Lu2VAsS8 (I-4m2) was studied in DFT-PBE, where its mean electron effective mass equals 0.74 electron masses.

The (110) surface of L10 AgAu (P4/mmm) (10.3 Å film) was studied in RPBE, where its work function equals 4.20 eV.

Within DFT (LDA), FeCo2 (P-3m1) is found to have a density of states within about 0.2 eV of the Fermi level of 1.256 states/eV per atom, a mean Fermi velocity of 2.653 10⁵ m/s, a spin polarisation near the Fermi level of -44.06 % and a largest spin moment on one atom of 2.271 μB.

A titanium atom occupying a niobium lattice site (Ti_Nb) (site 2 of 3) in ordered Ta0.5Nb0.5C (P1) (1/6 substitution) was studied in PET-MAD-S 1.6 (machine-learned potential), where its substitution energy equals -0.95 eV.